Calculated properties

crystal	space group	functional	remark	result
TiCrRh6	P4/mmm	r2SCAN	-	Ti 3d partial density of states at the Fermi level per eV per Ti atom 0.73; Cr 3d partial density of states at the Fermi level per eV per Cr atom 1.10; Rh 4d partial density of states at the Fermi level per eV per Rh atom 0.71
Hf4N5	I4/m	r2SCAN	-	position of the reflectivity dip 720 nm; reflectivity at the dip 9 %
Sr5Rh3	P63/mcm	r2SCAN	-	imaginary part of the interband dielectric function at 0.5 eV 43; imaginary part of the interband dielectric function at 0.75 eV 38; imaginary part of the interband dielectric function at 1 eV 23; imaginary part of the interband dielectric function at 1.25 eV 22; imaginary part of the interband dielectric function at 1.5 eV 20; imaginary part of the interband dielectric function at 2 eV 12
GaSe2	Pm	r2SCAN+rVV10	-	bandgap pressure coefficient α$_P$ 7.2 meV/GPa; computed hydrostatic deformation potential of the gap (dE_g/dlnV) -0.16 eV; computed slope of the minimum direct gap vs. ln(V/V$_0$) -0.32 eV; K 22.3 GPa
Na2SrGdF8	I-4m2	r2SCAN	-	Gd–F nearest-neighbor distance 2.29 angstrom; Na–F nearest-neighbor distance 2.43 angstrom; Sr–F nearest-neighbor distance 2.46 angstrom
Zn$_2$FeZr	Cmcm, orthorhombic	r2SCAN	-	average Bader volume of Zr 15.4 Å3; average Bader volume of Fe 15.8 Å3; average Bader volume of Zn 15.9 Å3
Pd$_2$Mn	Pnma, orthorhombic	r2SCAN	-	G-modulus 60.8 GPa; Young's modulus 161 GPa; Poisson ratio (ν) 0.33; D$_{calc}$ 9.98 g/cm3; K 154 GPa; A^U 1.0
KNbOBr4	C2	r2SCAN+rVV10	-	number of electrons in occupied 4p states per Br atom 5.4; mean energy of the filled bromine 4p states measured from the valence band edge -1.29 eV
Rb2PdF4	P4/mmm	r2SCAN	-	number of electrons in occupied 4p states per Rb atom 6.0; mean energy of the filled rubidium 4p states measured from the valence band edge -9.36 eV; number of electrons in occupied 4d states per Pd atom 8.4; mean energy of the filled palladium 4d states measured from the valence band edge -1.67 eV; number of electrons in occupied 2p states per F atom 5.7; mean energy of the filled fluorine 2p states measured from the valence band edge -3.85 eV
HgMnSe$_4$C$_4$N$_4$	I$\bar{4}$, tetragonal	r2SCAN	-	average Bader charge of Hg 0.46 e; average Bader charge of Mn 1.57 e; average Bader charge of C 0.78 e; average Bader charge of N -1.45 e; average Bader charge of Se 0.16 e
Ir2In5	C2/c	r2SCAN	metallic, and in good metals electrons carry most of the heat	K/G 2.64; longitudinal wave speed c$_L$ 3.77 km s⁻¹; transverse elastic wave velocity v$_t$ 1.89 km s⁻¹; Debye sound velocity v$_D$ 2.12 km s⁻¹; Debye temperature θ$_D$ 230 K; κ$_L$,min 0.56 W/mK
MoV$_3$Hf$_2$	R$\bar{3}$m, rhombohedral	r2SCAN	-	magnetic moment 0.0 Bohr magnetons per atom
GaLa$_6$Te$_5$	C2/m, monoclinic	r2SCAN+rVV10	-	number of electrons in occupied 5d states per La atom 2.1; mean energy of the filled lanthanum 5d states measured from the Fermi level -2.71 eV; number of electrons in occupied 4f states per La atom 0.2; mean energy of the filled lanthanum 4f states measured from the Fermi level -2.06 eV; number of electrons in occupied 4s states per Ga atom 1.2; mean energy of the filled gallium 4s states measured from the Fermi level -5.63 eV
K2TlGa3F12	R-3m	r2SCAN	-	average Bader charge of K 0.93 e; average Bader charge of Tl 0.90 e; average Bader charge of Ga 2.20 e; average Bader charge of F -0.78 e
IrLaC	P4$_2$/mmc, tetragonal	r2SCAN	-	ΔE$_f$ -0.6 eV/atom
CuTeSe$_2$	Cm, monoclinic	r2SCAN+rVV10	-	intraband plasma frequency 2.90 eV; Fermi velocity v$_F$ (rms) 5.45 ×10⁵ m/s; product of electrical resistivity ρ and carrier mean free path λ 33.4 ×10⁻¹⁶ Ω m²; lowest plasma frequency ω$_p$ 0.92 eV; plasma frequency along the direction where it is highest 4.67 eV; ρ$_{0λ}$ along the best axis 13.1 ×10⁻¹⁶ Ω m²